{"formula": "α-cristobalite SiO2(101) surface with 4.9 single silanol groups per nm²", "case": "Si atom (in a molecule with no bond to the surface; bonded to 2 O and 2 C) of intact adsorbed SiMe2(OMe)2, coverage 0.61 per nm²", "xc": "r2SCAN+rVV10", "Si-O bond length (min) [Å]": 1.65, "longest Si-O bond distance [Å]": 1.66, "Si-C bond length (min) [Å]": 1.84, "longest Si-C bond distance [Å]": 1.86, "height above the topmost non-hydrogen atom of the adsorbate-free surface [Å]": 2.2}